[PBEsol] WO2, (100)-oriented film, ca. 10 Å thick, outermost oxygen exchanged for selenium: density of states N(E) averaged over approximately E_F ± 0.2 eV = 0.499 states/eV per atom
[PBE+rVV10L] monoclinic PtSSe (P2_1/m, monoclinic), 2D form, 2 layers thick: ionization potential (IP) = 5.16 eV
[PBE] ZrWS2 (Pmm2), Se substituting for S (next to 4 W and 2 Zr), 6.25% Se: density of states N(E) averaged over approximately E_F ± 0.4 eV = 0.510 states/eV per atom
[r2SCAN] hcp Cu(0001) slab (P6_3/mmc, hexagonal), thickness t = 16.5 Å: average distance from each atom to its closest neighbor = 2.522 angstrom, film thickness measured between the outermost atomic centers = 14.42 angstrom, smallest interatomic separation = 2.518 angstrom
[PBEsol] orthorhombic CoFeB2(010) slab (Pmc2_1, orthorhombic), thickness t = 3.9 Å: magnetization M = 0.76 Bohr magnetons per atom
[PBEsol] Nb, V_{Nb}^0, 32-site supercell: density of states N(E) averaged over approximately E_F ± 0.4 eV = 1.234 states/eV per atom
[PBE] hexagonal SiPb(10-10) slab (P6_3mc, hexagonal), thickness t = 15.3 Å: density of states N(E) averaged over approximately E_F ± 0.2 eV = 0.109 states/eV per atom
[PBE+D3(BJ)] rhombohedral Ga2SeS (R3m, rhombohedral): volume per atom = 23.1 Å³/atom
[PBE] trigonal ZnCdSeTe (P3m1, trigonal), Cd_{Te}^0, 36 atoms per supercell, pure elements as reference (remark: doubtful): formation energy = 3.10 eV
[PBEsol] wurtzite CdTe(10-10) slab (P6_3mc, hexagonal), thickness t = 15.8 Å: average distance from each atom to its closest neighbor = 2.782 angstrom, film thickness measured between the outermost atomic centers = 13.78 angstrom, smallest interatomic separation = 2.706 angstrom
[PET-OMat-S+D3(BJ) (machine-learned potential)] monoclinic GaAl2Li3O6(010) slab (C2/m, monoclinic), thickness t = 8.5 Å: surface formation energy = 2.38 J/m²
[PBEsol] ScN, (001)-oriented film, thickness t ≈ 11 Å: a-axis lattice constant = 3.163 angstrom, average distance from each atom to its closest neighbor = 2.188 angstrom, vertical distance between the top and bottom atoms = 8.846 angstrom